DFT results

According to GGA-PBEsol, polar Pca2₁ HfO2 containing Sr on 3.12% of cation sites together with compensating O-site vacancies on 1.56% of O sites ((001)-oriented film at +2% epitaxial strain, biaxial, one Hf31SrO63 special quasirandom structure, uniform switching in which polar layers become spacers and vice versa) (remark: the same calculation in r2SCAN+rVV10 missed its lab check; real films switch at far lower fields) has an intrinsic coercive field from the path's steepest slope (forward) of 21.1 MV/cm and an intrinsic coercive field from the path's steepest slope (backward) of 15.7 MV/cm.